DFT results

crystal, space group, system, measured, functional, remark, result
Fe3Ga2, "R-3m, No. 166", "(10-11) slab, 6.7 Å thin film", -, HSE06, -, work function 4.24 eV
Ba2In2O5, "Pmm2, No. 25", "V_In^0 center (4-fold site), 36 atoms/cell", -, r²SCAN+D4, "doubtful: the moment doesn't fit the electron count, so bands are partly filled on this k-mesh", net spin moment of the cell 2.332 μB; largest spin moment on one atom 0.712 μB
Ca5PdAu4, -, "(110)-oriented slab, around 8 angstroms thick, outermost gold swapped out for lithium", -, PBEsol, -, mean distance to the nearest neighbour 3.062 Å; height between the outermost atoms 7.665 Å; distance from a replaced site to the nearest atom of the rest of the film 3.219 Å
Cu2SnTe3, "Imm2, No. 44", -, -, r2SCAN, -, volume 28.7 Å³ per atom
MoW7N8, Imm2, -, -, r2SCAN, -, volume 10.1 Å³ per atom
Ca4IrO6, "R-3c, No. 167", "Al_Ir center, 1 out of 4", -, HSE06, -, net spin moment of the cell 4 μB
HfPd3Al2, "P-3m1, No. 164", "Au_Pd center (next to 7 Al, 1 Hf and 6 Pd), 1 out of 18", -, PBEsol, -, substitution energy 0.87 eV
BaBiO3, P-1, "Pb substituting for Bi (site 2 of 2), 1 in 6", -, vdW-DF2, -, density of states within about 0.4 eV of the Fermi level 0.128 states/eV per atom
IrAl6Si2, "P31m, No. 157", "V_Al^0 center (4-fold site), 27-atom supercell, referenced to the pure elements", -, rev-vdW-DF2, doubtful: it includes the strain energy of another functional's geometry, formation energy 1.63 eV
LiMnBO3, "P-6, No. 174", "Pb_Li center, 1 out of 6", -, HSE06, not the ground state, calculated gap between filled and empty levels 1.526 eV; net spin moment of the cell 29 μB; largest spin moment on one atom 4.372 μB
Fe2ZnAl, "I-4m2, No. 119", -, -, r²SCAN+rVV10, -, net magnetic moment 1.24 μB per atom
ZnTiO3, "Cmc2_1, No. 36", "(010) slab, 6.8 Å thin film", -, r2SCAN, -, electron affinity 3.97 eV
CdTe, Pmmn, "(100) surface, 11.5 Å film", CdTe (phase not stated): ionisation energy 5.78 eV (photothreshold), PBEsol, -, ionization potential 5.38 eV
In2GaP2As, P-3m1, "(11-20) surface, 9.5 Å film", -, mTASK, -, work function 4.81 eV
Ni5Cu7, P3m1, "Mn substituting for Cu (site 6 of 7), 14.3% Mn", -, r2SCAN, -, density of states within about 0.4 eV of the Fermi level 0.791 states/eV per atom; net spin moment of the cell 6.446 μB; largest spin moment on one atom 3.393 μB
InGaBSb3, "Imm2, No. 44", "(100) slab, 4.1 Å thin film", -, sX-LDA, -, calculated band gap 0.57 eV
Mg3Pd2Ag3, "P-62m, No. 189", -, -, HSE06, -, calculated band gap 0.00 eV
Na5InO4, "Pmmn, No. 59", "S_O center (site 1 of 2), 1 out of 16", -, DSH+SOC, -, calculated widest gap near the Fermi level 4.827 eV; calculated gap between filled and empty levels 4.827 eV
Ti2Nb3CN4, "P-6m2, No. 187", -, -, HSE06, -, density of states within about 0.4 eV of the Fermi level 0.292 states/eV per atom
Pb3SeTe2, "Pmmn, No. 59", "(010) slab, 12.7 Å thin film", -, HSE06, -, electron affinity 3.33 eV
InAl2P2As, -, "(100)-oriented slab, ca. 8 Å thick, in the ordered crystal's own setting, outermost As sites occupied by Sb", -, PBEsol, -, ionization potential 4.86 eV
Ti4Nb4Ir, I4/mmm, "(110) surface, 13.6 Å film", -, HSEsol, doubtful: it includes the strain energy of another functional's geometry, surface energy 2.42 J/m²
GeO2, Pnma, -, "GeO2 (rutile, P42/mnm): band gap 4.68 eV", vdW-DF2, -, calculated widest gap near the Fermi level 2.824 eV; calculated gap between filled and empty levels 2.824 eV
Lu3In5, "Cmmm, No. 65", -, -, r2SCAN, -, lattice constant a 9.051 Å; lattice constant b 9.225 Å; lattice constant c 4.645 Å; density 9.411 g/cm³; mean distance to the nearest neighbour 3.158 Å; mean distance from Lu to its 12 nearest neighbours 3.257 Å